Computed values

With DFT (r2SCAN), we obtain for Mg3CdS3Se in Pmm2 a volume of 24.2 Å³/atom.
With MS2, we obtain for BaIn2CaCl6 in R3 (constrained to the CaIn2PbCl6 lattice) a mean electron effective mass of 0.97 m_e.
With hybrid DFT (HSE06), we obtain for NiPdGe2 in P2_1/m (-3.6% [001] uniaxial strain) a volume of 14.5 Å³/atom.
With DFT-PBEsol, we obtain for SnMnAgTlCl6 in R3 (constrained to the TlAgMnSnBr6 lattice) a net magnetic moment of 0.50 μB/atom.